According to DFT-r2SCAN, La2MnCuN [P4/mmm] has a unscreened plasma energy of free electrons of 3.13 eV, a least unscreened plasma energy over polarisations of 2.87 eV, a lowest plasmon of 11.63 eV, a sunlight absorbed by an opaque piece of 47 %, a daylight through a 10 nm film of 34 % and a width of hyperbolic range of 0.00 eV.
At the DFT-r2SCAN level, TiRu4Sn3 [I4/mmm] shows a unscreened plasma energy of free electrons of 2.53 eV, a least unscreened plasma energy over polarisations of 1.89 eV, a lowest plasmon of 19.65 eV, a sunlight absorbed by an opaque piece of 50 %, a daylight through a 10 nm film of 18 % and a width of hyperbolic range of 0.00 eV.
At the r2SCAN+U level, F7 Mn6 O5 [#5] shows a bulk modulus of 123 GPa.
According to DFT-r2SCAN, Cu9 In2 La3 [#71] has a width of hyperbolic range of 0.00 eV and a mean interband ε2 from 800 to 2500 nm of 48.
According to DFT-r2SCAN, Cu2 Ge2 La1 [#129] has a states at the Fermi level of 0.36 per eV per atom.
According to DFT-r2SCAN, clinokurchatovite CaMgB2O5 has a bulk modulus of 111 GPa.
At the r2SCAN+rVV10 level, Au1 K5 O2 Po1 [#123] shows a volume of 29.7 Å³ per atom.
At the DFT-r2SCAN level, ZnWO4 [P2/c] shows a r2SCAN gap without the coupling of 3.29 eV.
At the r2SCAN+rVV10 level, Br5 Cs2 I1 Nb1 [#107] shows a magnetisation of 0.036 T.
According to r2SCAN+rVV10, MgZnSe2 [Pmc21] has an elastic constant (C44) of 19.3 GPa, an elastic constant (C55) of 17.4 GPa and an elastic constant (C66) of 18.7 GPa.
According to DFT-r2SCAN, Ag1 Ca1 In1 Mg1 [#216] has a volume of 23.1 Å³ per atom.
At the DFT-r2SCAN level, Mg2 Rh3 Sn1 [#164] shows a field gradient Vzz (Mg) of 0.04 ×10²¹ V/m², a field gradient Vzz (Sn) of -0.90 ×10²¹ V/m² and a field gradient's asymmetry (Sn) of 0.00.
At the DFT-r2SCAN level, Ni1 Ru6 Ta5 [#71] shows an interband ε2 (3 eV) of 31 and an interband ε2 (5 eV) of 16.
At the r2SCAN+rVV10 level, Au1 Bi1 Sb2 [#12] shows a colour CIELAB (L*) of 93, a colour CIELAB (a*) of 0.00, a colour CIELAB (b*) of 1 and a colour CIELAB (C*) of 1.
According to r2SCAN+rVV10, Ac1 K3 Sm2 Te6 [#12] has a hole mass (along a) of 0.48 m_e, a hole mass (along b) of 0.49 m_e and a hole mass (normal to the ab plane) of 2.2 m_e.
According to DFT-r2SCAN, Pt6 Sb1 V1 [#123] has a states at Fermi level with spin-orbit coupling of 0.67 per eV per atom.